First-principles data

Formula; System; Theory; Remark; Shortest Co–Al interatomic distance [Å]; Shortest Co–Ni interatomic distance [Å]; QTAIM (Bader) atomic charge of the Co solute [e]; Change in grain boundary normal expansion with respect to the clean boundary [Å]
Co-on-Ni substitutional defect at a CsCl-type NiAl Σ5 (210)[001] symmetric tilt CSL boundary; 1.36 solute atoms per nm²; r2SCAN; the solute's site lies off the boundary plane; 2.46; 2.71; -1.72; 0.01